Calculated properties

Task: estimate the DD-PBE0 on HSE06 geometries result for the Sc–vacancy complex (Sc(Al)–V(N)) in wurtzite AlN (P6₃mc, #186) (charge 0, spin 1/2, about Cs symmetry, nucleus: Al with 3 N at 1.89 to 1.92 Å, 2.99 Å from the atom with the most spin, mean of 2 alike) (remark: the sign means little, as η is near 1).
Answer: quadrupole coupling eQVzz/h of ²⁷Al -5.15 MHz